{"formula": "MnRh2Al", "sg": "Fm-3m", "xc": "HSE", "volume [Å³/atom]": 14}
{"formula": "tetragonal BSi2P", "sg": "I-42d", "xc": "GGA-PBEsol", "volume [Å³/atom]": 15}